Simulation summary

Calculations on CNb2 (P-3m1) with LAK yield a mean density of states in a window of roughly ±0.2 eV centred on EF of 0.285 states/eV per atom and a Fermi velocity averaged over the Fermi surface of 3.932 10⁵ m/s. With revTPSS, we obtain for rutile VO2 (P42/mnm) a mean density of states in a window of roughly ±0.2 eV centred on EF of 0.471 states/eV per atom, a spin polarisation near the Fermi level of 99.75 % and a highest spin magnetic moment among all atomic sites of 1.043 Bohr magnetons.